Simulation summary

| compound | system | theory | remark | Nd incorporation energy from hexagonal Nd<sub>2</sub>O<sub>3</sub> with monoclinic HfO<sub>2</sub> formed [eV per Nd] |
|---|---|---|---|---|
| t-Hf<sub>0.5</sub>Zr<sub>0.5</sub>O<sub>2</sub> (101) slab in vacuum (P42/nmc, 6 cation layers) | (hkl) relative to a 3.6 Å × 3.6 Å × 5.2 Å cell, planes alternately Hf and Zr, adsorbate-free, 2 Nd on Hf sites with 1 V_O per 45 Å² cell, dopants one cation layer below the surface | one-shot HSE06 on r²SCAN+rVV10 orbitals and geometries | not checked against measurements; the doped film is only metastable | -0.747 |